Computed values

compound & space group & functional & result \\
\hline
LuBi3O4Cl4 & Amm2 & r²SCAN+rVV10 & Lu 5d electron count per atom (filled states) 1.2; normalized first moment of the occupied Lu 5d projected density of states about the VBM -2.77 eV; Lu 4f electron count per atom (filled states) 14; normalized first moment of the occupied Lu 4f projected density of states about the VBM -2.69 eV; Bi 6s electron count per atom (filled states) 1.8; normalized first moment of the occupied Bi 6s projected density of states about the VBM -8.10 eV \\
Cs3Nd2TbTe6 & C2/m & r²SCAN+rVV10 & Cs 5p electron count per atom (filled states) 6.0; normalized first moment of the occupied Cs 5p projected density of states about the VBM -8.60 eV; Nd 5d electron count per atom (filled states) 1.8; Tb 5d electron count per atom (filled states) 1.8; Te 5s electron count per atom (filled states) 1.7; normalized first moment of the occupied Te 5s projected density of states about the VBM -10.07 eV \\